{"formula": "VNbN₂(112̄0) surface", "sg": "P3m1, #156", "case": "4.7 Å thick", "xc": "DFT (PBE)", "calculated band-gap energy [eV]": 0.00}
{"formula": "alpha-quartz SiO2", "sg": "P3221", "measured": "band gap = 9.0 eV (quartz, approximate)", "xc": "HSE06@PBE", "calculated band-gap energy [eV]": 7.70}
{"formula": "Al₃GaPAs₃(112̄0) surface", "sg": "R3m, #160", "case": "10.0 Å thick", "xc": "PBE+D3(BJ)", "calculated band-gap energy [eV]": 0.87}
{"formula": "AlB3N2P2", "sg": "P21/m", "xc": "PBEsol0", "calculated band-gap energy [eV]": 2.64}
{"formula": "Cr₂AsSb", "sg": "Pmn2₁, #31", "xc": "DFT-LDA", "calculated band-gap energy [eV]": 0.00}
{"formula": "InCu₂LaO₄(010) surface", "sg": "C2/m, #12", "case": "9.1 Å thick", "xc": "DFT-LDA", "calculated band-gap energy [eV]": 1.15}
{"formula": "α-Al2O3", "sg": "R-3c", "case": "(0001) surface, 8.8 Å film", "measured": "bulk Al2O3 (α, R-3c): band gap = 8.8 eV (300 K)", "xc": "DFT (r2SCAN)", "calculated band-gap energy [eV]": 5.49}
{"formula": "Cd3Br4Cl2", "sg": "P-1", "case": "sheet, 1 layer", "xc": "rev-vdW-DF2", "calculated band-gap energy [eV]": 3.31}
{"formula": "VNbO₅(010) surface", "sg": "Cm, #8", "case": "9.2 Å thick", "xc": "PBE0+D3(BJ)-ATM", "calculated band-gap energy [eV]": 3.97}
{"formula": "zincblende cadmium selenide(110) surface", "case": "10.9 Å thick", "measured": "bulk CdSe (zincblende, F-43m): band gap = 1.7 eV (300 K)", "xc": "DFT (PBEsol)", "calculated band-gap energy [eV]": 1.18}
{"formula": "aluminum antimonide", "measured": "band gap = 1.65 eV (zincblende)", "xc": "PBE+D3(BJ)", "calculated band-gap energy [eV]": 1.23}
{"formula": "NiCoGeSi₃", "sg": "R3m, #160", "xc": "DFT-LDA", "calculated band-gap energy [eV]": 0.00}
{"formula": "ZnHg₄Se₅(112̄0) surface", "sg": "R3m, #160", "case": "8.5 Å thick", "xc": "DFT (PBEsol)", "calculated band-gap energy [eV]": 0.70}
{"formula": "B20 manganese monosilicide(001) surface", "case": "4.5 Å thick", "measured": "bulk MnSi (P213): band gap = 0 eV (a metal, no gap)", "xc": "DFT (r2SCAN)", "calculated band-gap energy [eV]": 0.00}
{"formula": "PdPtSi", "sg": "P6̄2m, #189", "xc": "DFT (r2SCAN)", "calculated band-gap energy [eV]": 0.00}
{"formula": "ReMoS₄", "sg": "Pm, #6", "case": "ultrathin sheet, 2 layers thick", "xc": "vdW-DF-cx", "calculated band-gap energy [eV]": 0.00}